{"formula": "CaAs2", "sg": "Pnma", "case": "(001) surface, 15.5 Å film", "xc": "LDA", "WF [eV]": 3.75}
{"formula": "orthorhombic RuAgO3", "sg": "#47", "case": "V_Ru⁰, supercell of 30 atoms", "xc": "HSE06", "electronic density of states near the Fermi level (within about 0.4 eV) [states/eV per atom]": 0.216}
{"formula": "TiVGe", "sg": "Pnma", "case": "(001) surface, 16.0 Å film", "xc": "PBEsol", "WF [eV]": 4.35}
{"formula": "antifluorite Mg2Si", "case": "(311) face, 5.7 Å thin film", "xc": "LDA", "WF [eV]": 4.47}
{"formula": "tetragonal Ti3NbFe2", "sg": "#123", "case": "(110) face, 6.2 Å thin film", "xc": "MACE-MPA-0 (machine-learned potential)", "γ_surf [J m⁻²]": 2.07}
{"formula": "orthorhombic Co3Pt3Ni2", "sg": "#71", "case": "(100) face, 3.6 Å thin film", "xc": "r2SCAN", "electronic density of states near the Fermi level (within about 0.2 eV) [states/eV per atom]": 0.923, "spin polarization near the Fermi level [%]": -62.13, "highest spin magnetic moment among all atomic sites [μ_B]": 2.255}
{"formula": "Sc2AsSe", "case": "(11-20) film, ~10 Å slab cut parallel to {110} of the cubic parent structure, with Bi occupying the outermost Sc sites", "xc": "HSE06", "WF [eV]": 3.49}
{"formula": "α-SrSiO3", "case": "Sb_Si (site 2 of 2), 1/6 substitution", "xc": "r2SCAN", "net magnetic moment of the simulation cell (spin only) [μ_B]": 1, "highest spin magnetic moment among all atomic sites [μ_B]": 0.284}
{"formula": "MgC2", "sg": "P42/mnm", "case": "Cd substituting for Mg, 1 in 16", "xc": "MS-PBEl", "ΔE_sub [eV]": 2.23}
{"formula": "tetragonal NpCuPO", "sg": "#129", "xc": "PBEsol", "electronic density of states near the Fermi level (within about 0.4 eV) [states/eV per atom]": 1.267, "spin polarization near the Fermi level [%]": 93.39, "highest spin magnetic moment among all atomic sites [μ_B]": 2.688}
{"formula": "orthorhombic MgZn6Ga2", "sg": "#71", "case": "(010) face, 3.7 Å thin film", "xc": "r2SCAN", "remark": "doubtful", "WF [eV]": 4.02}
{"formula": "CrPd4", "case": "(001) film, approximately 8 Å thick, with Ta on the outermost Cr sites", "xc": "HSE06", "calculated band gap [eV]": 0.00}